Simulation summary

the elementary step SiH3CH3* → CH3* + SiH3* over the Si termination of NbSi2(10-12) in the presence of preadsorbed iodine (5.2 atoms/nm²) (surface cell area 1.53 nm²) was studied in harmonic transition-state theory on RPBE//rev-vdW-DF2 (remark: the surface itself rearranges; the layer rearranges into a higher form than its reference, and a lower one may exist; a lower path, on which other bonds change too, may exist), where its log10 of the reactive sticking coefficient at 300 °C, neglecting site blocking by the layer equals -26.9.